crystal & symmetry & method & formation energy from the elements [eV atom⁻¹] & lab value \\
\hline
Cs₁₅O₄Te₃ & P6₃/mmc & r2SCAN+rVV10 & -1.14 & - \\
B20 CoSi & P213 & DFT-r2SCAN & -0.47 & formation enthalpy -100.5 kJ/mol, or -0.5208 eV/atom (cubic) \\
K3Ba2La3Pt4Zn4C12 & P3m1 & r2SCAN+rVV10 & -0.41 & - \\
Na₂Sc₆Hf₃N₆ & P6₃/mmc & r2SCAN+rVV10 & -1.53 & - \\
gold monobromide (AuBr) & P3₂21 & HSE06+D3 & 0.03 & AuBr (phase not stated): formation enthalpy -14 kJ/mol (298 K) \\
HfSiS₄ & C2/m & DFT-r2SCAN & -1.22 & - \\
CuNi₄₀IrTe₃₂ & Pm & DFT-r2SCAN & -0.16 & - \\
CsGaAl2As2Te2 & R3m & HSE06+D3 & -0.44 & - \\